DFT results

zirconium silicate (ZrSiO4) in I4_1/amd, diffusion of interstitial Cr, zircon-type, +3 charge state, unpaired electrons: 3 by HSE06 -> migration barrier (along [0 0 1]) 1.35 eV
As1 Ba1 Pt1 in P2_13, (1 0 0) surface, outermost layer As, subsurface Ba by r2SCAN+rVV10 -> surface energy 0.92 J/m²
Ga2 S5 Sr2 in Pbca, (1 0 0) surface, outermost layer a half layer of Sr2S2, subsurface S by r2SCAN -> outer atoms move out from slab middle (Sr) -0.29 Å, outer atoms move out from slab middle (S) -0.14 Å
As2O5 in P41212, interstitial Cu by r2SCAN with HSE06 band edges (remark: further charges may be stable) -> transition level above valence band (+2/+1) 1.56 eV, transition level below conduction band (+2/+1) 2.13 eV
thoreaulite (SnTa2O6) by r2SCAN -> energy above hull 0.0 meV/atom, cohesive energy 6.77 eV/atom, density 8.20 g/cm³, formation energy with spin-orbit coupling -2.736 eV/atom
ordered Hg0.5Cd0.5Te in Pmn2_1, Cd on the Hg site, at the allowed chemical potentials that minimize its formation energy by r2SCAN+rVV10 with HSE06 band edges -> formation energy with Fermi level in mid gap -0.01 eV
Fe2Co3Ni2 in C2/m by r2SCAN -> nearest neighbours (Co–Co) 2.38 Å, nearest neighbours (Ni–Ni) 2.40 Å, nearest neighbours (Fe–Co) 2.48 Å
antimony(III) telluride (Sb2Te3) in C2/m, substitutional Dy impurity at the Sb site, 4i site, fractional coordinates 0.24, 0, 0.68, growth regime where this defect forms most readily by r2SCAN+rVV10 with HSE06 band edges -> formation energy with Fermi level at valence band top (charge +2) 0.19 eV, formation energy with Fermi level at valence band top (charge 0) 0.20 eV, formation energy with Fermi level at valence band top (charge -1) 1.08 eV, formation energy with Fermi level at valence band top (charge -2) 1.53 eV